DFT results

Formula; Symmetry; System; Method; Remark; Result; observed
tetragonal As₂Co₂Sr; I4/mmm; neutral arsenic vacancy, 25-atom cell; PBEsol; -; "density of electronic states g(E) within roughly 0.4 eV on either side of the Fermi level 0.799 states/eV per atom; spin polarization near EF 5.35 %; total spin magnetic moment of the cell 1.135 Bohr magnetons; maximum local spin moment 0.204 Bohr magnetons"; -
orthorhombic HfO₄Zr; Pmmn; yttrium at the zirconium position, 1 in 8; MACE-MPA-0+D3(BJ) (machine-learned potential); -; substitutional energy 1.21 eV; -
trigonal Co₂NiSi₆; P-3m1; -; PBEsol; -; density of electronic states g(E) within roughly 0.2 eV on either side of the Fermi level 0.223 states/eV per atom; -
hcp Al; P63/mmc; (10-10) surface, 12.3 Å film; PBEsol; -; WF 4.10 eV; Al (α-Al, fcc, Fm-3m): work function = 4.28 eV
WMoTe4; Cm; -; MACE-MPA-0+D3(BJ) (machine-learned potential); -; mean atomic volume 24.9 Å^3/atom; -
hexagonal CaCu₅; P6/mmm; tantalum at the calcium position, 25% Ta; LDA; -; density of electronic states g(E) within roughly 0.4 eV on either side of the Fermi level 0.514 states/eV per atom; -
monoclinic InSn(100) surface; C2/m; 10.8 Å film; PBEsol; -; density of electronic states g(E) within roughly 0.2 eV on either side of the Fermi level 0.471 states/eV per atom; -
rhombohedral As₃Cd₄Rb; R-3m; neutral antisite cadmium on the arsenic sublattice (8-fold site), 32-atom cell, from the pure elements; PBEsol; -; ΔEf 0.78 eV; -
monoclinic Ag₂CO₃(001) surface; P2₁/m; 14.8 Å film; HSE06@PBE; -; E_vac − E_CBM 5.13 eV; -
SiGe; P3m1; (11-20) surface, 4.0 Å film, hydrogen-capped; LDA; -; theoretical minimum direct energy gap 2.039 eV; -
Sn2S3Se; Cm; sheet, 4 layers; PBE+D3; doubtful; me* 0.36 m₀; -
HfPdSi; -; film, in (001) orientation,, about 11 Å thick, with Ta for the outermost Si; LDA; -; density of electronic states g(E) within roughly 0.2 eV on either side of the Fermi level 0.930 states/eV per atom; -
Sn6Ge3Si5; P1; neutral Sn vacancy (site 6 of 6), 28-atom cell; r²SCAN; -; "average outward displacement of the defect's nearest neighbors -0.672 angstrom; largest displacement magnitude among host-lattice atoms 2.499 angstrom"; -
monoclinic MoS₃SeW; Pm; 2D slab, 2 layers; PBE+D3(BJ); -; "nearest-neighbor distance averaged over all atoms 2.424 angstrom; thickness between the outermost atoms 9.472 angstrom; mean interlayer spacing ⟨d⟩ 6.172 angstrom"; -
trigonal AlBNP(11-20) surface; P3m1; 6.3 Å film; PBEsol; doubtful: it includes the strain energy of another functional's geometry; surface formation energy 1.42 J m-2; -
Ce2NAs; -; (11-20) film, about 8 Å thick (on the ordered crystal's own axes), with Y for the outermost Ce; PBEsol; -; "nearest-neighbor distance averaged over all atoms 2.376 angstrom; thickness between the outermost atoms 6.458 angstrom; separation between a replacement atom and the closest atom in the rest of the thin film 2.229 angstrom"; -
tetragonal Pb₂Se₃Sn(100) surface; I4/mmm; 4.3 Å film; PBEsol; -; E_vac − E_CBM 3.56 eV; -
trigonal OTi₃; P-31c; nitrogen at the oxygen position (site 1 of 2), 1 in 12; PBE; -; substitutional energy 1.72 eV; -
rhombohedral AlO₃Ti; R3c; -; PBEsol; -; formation energy -2.93 eV per atom; -
fcc Cu(311) surface; -; 14.0 Å film; EAM (force field); -; surface formation energy 1.41 J m-2; Cu (Fm-3m): mean surface energy = 1.65 J/m²
trigonal BGaSb₂; P3m1; -; SCAN; doubtful: it includes the strain energy of another functional's geometry; formation energy 0.29 eV per atom; -
A15 Cr₃Si; -; arsenic at the silicon position, 12.5% As; PBEsol; -; density of electronic states g(E) within roughly 0.4 eV on either side of the Fermi level 0.694 states/eV per atom; -
hexagonal O₂RbSc(11-20) surface; P6₃/mmc; 8.2 Å film; r²SCAN; -; IP 3.02 eV; -
cubic S₃SeZn₄; P-43m; -; PET-MAD-S 1.6 (machine-learned potential); -; formation energy -0.98 eV per atom; -